DFT results

HISS run on HfZrO4 [Pc], Fe on Hf's site, net spin 5 μB at charge +1 and 6 μB at charge 0 (remark: the same atoms are lower as another defect; the spin is unsure) finished: configuration coordinate displacement ΔQ for the +1/0 transition = 2.82 amu^½ Å, maximum ionic displacement between the +1 and 0 charge states = 0.24 Å
PBEsol on r²SCAN geometries run on NiSi2 [Fm-3m], Li migration by the vacancy mechanism, on Si's site, paired with a vacancy of Si, rich limits set by the pure elements or spontaneous vacancies, ignoring other compounds (remark: the same calculation in r2SCAN missed its lab check; may not be converged with the cell's size; an upper bound; diffusion in real samples may be far faster) finished: activation energy of diffusion with equilibrium vacancies, Ni-rich = 1.61 eV, activation energy of diffusion with equilibrium vacancies, Si-rich = 2.29 eV
optB88-vdW//rev-vdW-DF2 run on bond scission in SiF₂CH₃* yielding SiFCH₃* + F* on Si-terminated HfSi(210) (axes chosen so that b < c < a) (remark: the same calculation in rev-vdW-DF2 missed its lab check) finished: activation barrier relative to the adsorbed reactant = 0.20 eV
r²SCAN+rVV10 run on HfO₂ (amorphous), reaction Hf-O + H2S → Hf-SH + H-O of one molecule with one Hf-O bond, for one 2.01 Å Hf–O linkage taken as typical, its target Hf having 5 bonds to O and its leaving O bridging 3 Hf at 104° and 137° to the linkage, with the molecule at the site before reaction (remark: a learned potential made the glass; other bonds change too) finished: distance between the attacked Hf and the leaving O = 2.03 Å, distance of the molecule's sulfur atom from the attacked hafnium atom = 2.76 Å, separation between the incoming molecule's S and the transferred H = 1.35 Å, leaving O–transferred H separation = 2.04 Å
ωB97X-D3(BJ) run on transition state of the gas-phase protolysis Ru(Me-amd)2(CO)2 + HCl → Ru(Me-amd)Cl(CO)2 + HMe-amd, singlet path, step 2 of 2; HMe-amd: N,N'-dimethylacetamidine, Me-amd: N,N'-dimethylacetamidinate finished: r(H–N) for the bond made in the reaction = 1.07 Å, Mayer bond order for the hydrogen–nitrogen bond established in the course of the reaction = 0.73
ωB97X-D3(BJ) run on gas-phase reaction GeCl₃F + HF → GeCl₂F₂ + HCl finished: distance between the Ge and Cl atoms of the reacting bond in the first reactant = 2.10 Å, MBO(Ge–Cl) for the reacting bond in the first reactant = 1.13, q(Ge) (Hirshfeld, reactant 1) = 0.49 e, r(H-F) for the reacting bond of reactant 2 = 0.93 Å, H-F Mayer BO (reacting bond, reactant 2) = 0.97
PBEsol run on otherwise chlorine-saturated 2×1 silicon (001) surface, band of the Si-Cl stretch of Cl bonded to Si (one mode per cell) at the reacting site after the step SiHCl3(g) → SiHCl2* + Cl* (at the two atoms of one dimer (bare Si and bare Si)), in-plane cell area of 2.4 nm² (remark: not checked against measurements; the product may have lower forms; rough, from few k-points) finished: IIR per cell (in-plane, x + y) = 31 km/mol
r2SCAN run on Ge-I, cobalt interstitial, charge state +1, 2 unpaired electrons finished: Co self-force constant (same in all directions) = 2.9 eV/Å²
r²SCAN-D4/SMD//B3LYP-D4 run on Ge(GeH₃)(OH)₂-GeH₃ + HF reaction in water (Ge-Ge cleavage, Ge cluster model), without additional explicit water molecules, etchant 1 mol L⁻¹, direct path (no adduct) (remark: this method missed its lab check; ωB97M-V's barriers for Ge and SiGe are far above those from measured etch rates) finished: ΔG‡ at 25 °C (maximum rise in G from the reactants or any prior minimum) = 160.7 kJ mol⁻¹, log10 of the pseudo-first-order Eyring rate constant per bond in s⁻¹ at 25 °C and 1 mol/L etchant = -15.4
r²SCAN with half a core hole run on a-In–Ga–Zn–O with cation ratio In:Ga:Zn = 3:1:2, random O atom, undefected (remark: such values missed their lab check; a learned potential made the glass) finished: photon energy at which the O K-edge absorption cross-section rises to 0.25 Mb (mean of 56 sites, 1 eV broadening, calibrated on the experimental ZnO peak) = 531.69 eV, onset energy E_onset of the O K absorption edge at 0.25 Mb (smallest of 56 site values, 1 eV broadening, calibrated against the measured ZnO peak) = 530.67 eV, O K-edge onset (σ = 0.25 Mb, 1 eV broadening, calibrated to expt. ZnO peak, max. of 56 sites) = 533.14 eV, 1σ width of the distribution of O K-edge absorption onset energies over 56 sites = 0.52 eV, ⟨E_onset⟩ of O K-edge XAS over the 3 sites bound to 2 In and 1 Ga (σ = 0.25 Mb, 1 eV smearing, energy scale set by the measured ZnO peak) = 531.63 eV, O K-edge XAS onset energy averaged over the 4 sites coordinated by 2 In, 1 Ga and 1 Zn (at a cross section of 0.25 Mb, broadened by 1 eV, aligned to the experimental ZnO peak) = 531.99 eV
optB86b-vdW on r²SCAN geometries run on intermetallic Mo₃Al [#223], lanthanum diffusion by exchange with a vacancy, substituting for Mo, as a complex with a vacant Mo site (remark: not checked against measurements) finished: solute–vacancy binding energy (positive = attractive) = 2.82 eV
HSE06 ΔSCF on r²SCAN+rVV10 geometries run on a-Si₃N₄ carrying 4.3 F and 4.3 NH per square nanometre, O atom (in CO; bonded to C) of reacted CO (inserted into a surface Si-N bond), adsorbed at an areal density of 0.86/nm² (remark: not checked against measurements; one small patch, and a learned potential made the glass; the surface is metastable, as it has a lower form; other products may be lower) finished: O 1s binding energy minus that of O bonded to C in gaseous CO = -6.70 eV
r²SCAN ΔSCF on HSE06 geometries run on amorphous HfO2 on amorphous InGaZnO4, O atom (bonded to 1 H at 0.97 Å, 1 Ga at 1.94 Å, 1 Zn at 2.06 Å and 1 In at 2.29 Å; bonded to the added H; 5.5 Å into the amorphous InGaZnO4 from the interface) at an O vacancy with added 2 H (charge +2; 5.1 Å into the amorphous InGaZnO4 from the interface) in a stack (remark: atoms' shifts narrowly missed their lab check; one small model of the interface; includes a wider rearrangement of the stack; the passivant doesn't stay bonded at the defect) finished: ΔEB(O 1s) relative to the same atom in the defect-free system = 2.57 eV
LAK on r²SCAN geometries run on amorphous InZnO_x (In/Zn = 1/3), Zn atom (bonded to 4 O; 2.91 Å from the defect) at an O vacancy (charge +2; the missing O was bonded to 2 In and 2 Zn; nearest metals Zn at 2.1 Å, Zn at 2.5 Å, In at 2.5 Å, Zn at 2.9 Å and In at 2.9 Å) (remark: such values missed their lab check; a learned potential made the glass; includes a lasting rearrangement of the glass) finished: C_Q (e²qQ/h) of ⁶⁷Zn = -19.1 MHz
r²SCAN-D4/SMD//B3LYP-D4 run on the aqueous cleavage of the Si-O bond of Si(OH)3-OC(O)CH3 (a cluster model of deposited SiO2) by water, 3 further explicit waters, in pure water, associative path (remark: this method missed its lab check; rough, as its top isn't a saddle) finished: ΔG‡ at 25 °C (maximum rise in G from the reactants or any prior minimum) = 33.1 kJ mol⁻¹, log10 of the reaction rate per bond in 1/s from the Eyring equation for pure water at 25 °C = 7.0
PBEsol ΔSCF on r²SCAN geometries run on 4H-SiC, titanium atom occupying a silicon lattice site neighboring an oxygen atom occupying a carbon lattice site, 4H polytype, charge +2, on the C site with 4 Si at 1.88 to 1.90 Å and the Si site with 4 C at 1.88 to 1.89 Å, atom: Ti with 3 C at 1.97 to 2.01 Å and 1 O at 2.05 Å, part of the defect (remark: such values missed their lab check, which had only other elements) finished: Ti 2p core-level binding energy shift relative to substitutional Ti on the Si site in charge state 0 = 1.31 eV
PBEsol run on polar orthorhombic (Pca21) ZrO₂ with N on 3.12% of the anion sites and compensating vacancies on 1.56% of the O sites, (111) film, -2% biaxial, Zr₃₂O₆₁N₂ cell, coherent reversal (tetragonal pathway) (remark: not checked against measurements) finished: energy barrier to polarisation reversal, ΔEb = 28.4 meV per formula unit, total energy change on polarization reversal with the dopant configuration frozen = 16.3 meV per formula unit, ½ΔP on switching, c-axis component = 52.3 μC/cm²
r2SCAN run on cadmium telluride CdTe [#216], stretched along [221], otherwise unconstrained finished: lateral strain ε_lat parallel to [11̄0] at 1% axial extension = -0.1 %, lateral strain ε_lat parallel to [11̄0] at 2.5% axial extension = -0.2 %, lateral strain ε_lat parallel to [11̄0] at 5% axial extension = -0.2 %, lateral strain ε_lat parallel to [11̄0] at 7.5% axial extension = -0.3 %, lateral strain ε_lat parallel to [11̄0] at 10% axial extension = -0.3 %, lateral strain ε_lat parallel to [11̄0] at 12.5% axial extension = -0.1 %
harmonic transition-state theory on rev-vdW-DF2 run on CH₃C(O)CHC(CH₂)O* dissociation to CH₂C(O)CHC(CH₂)O* + H* at the (100) surface of iridium (remark: this method missed its lab check on barriers) finished: lg(k_fwd/s⁻¹) at 200 °C = 8.0, lg(k_fwd/s⁻¹) at 300 °C = 8.9, lg(k_fwd/s⁻¹) at 400 °C = 9.6, log10 of the reverse rate coefficient in s⁻¹ per surface site at 300 °C, for unit coverages of the reacting species = 3.7
PW6B95-D3(BJ)//ωB97X-D3(BJ) run on the reactant complex of the gas-phase ligand exchange WH2Cl3 + AlH3 → WH3Cl2 + AlH2Cl, doublet (remark: not checked against measurements; a structure keeps a stray imaginary mode; strong spin-orbit coupling is left out) finished: enthalpy relative to the separated reactants at 298 K = -124.7 kJ mol⁻¹
LAK ΔSCF on r²SCAN geometries run on amorphous Ga-Zn oxide (Ga:Zn = 5:1), Ga atom (with a share of the trapped electrons; neighbours O at 1.84, 1.87 and 1.98 Å; nearest metal Ga at 2.43 Å; 1.54 Å from the defect) at an O vacancy holding one H (charge -1; as H on metal; the missing O was bonded to 3 Ga; nearest metals Ga at 1.5 Å, Ga at 1.5 Å, Ga at 1.8 Å, Ga at 3.3 Å and Ga at 3.5 Å) (remark: not checked against measurements; a learned potential made the glass; metals trap two of the electrons; without the cell's charged background, about 0.2 eV higher per unit of positive charge) finished: Ga 2p chemical shift in binding energy, referenced to the average of all Ga sites in the defect-free film = -0.43 eV
harmonic transition-state theory on rev-vdW-DF2 run on the reaction SiH3CH3* → CH3* + SiH3* on Si-terminated tetragonal MoSi2(112) precovered with 19.4 Mo per nm², 1.24 nm² cell (remark: this method missed its lab check on clean surfaces' barriers; an adsorbed state may be short-lived; it may split as it lands) finished: lg(k_fwd/s⁻¹) at 200 °C = 8.2, lg(k_fwd/s⁻¹) at 300 °C = 8.9, lg(k_fwd/s⁻¹) at 400 °C = 9.4
r²SCAN+rVV10 run on a single N adatom on bare anatase TiO2(101) (remark: not checked against measurements) finished: atomic adsorption energy with respect to the isolated atom (negative means binding) = -2.062 eV
r²SCAN with HSE06 band edges run on ordered In₀.₅Al₀.₅P [#115], manganese atom occupying an aluminum lattice site (remark: this method missed its lab check on levels) finished: ZPL energy for electron capture by the 0 charge state = 1.63 eV, Franck–Condon shift for electron capture at charge 0 = 0.25 eV, avg. phonon energy (e⁻ capture at q = 0) = 33 meV, lower bound to the Huang-Rhys S factor for electron capture at a centre in charge state 0 = 7.4, classical electron capture barrier for charge state 0 = 1.93 eV, emission linewidth at 300 K for electron capture by the 0 charge state = 0.28 eV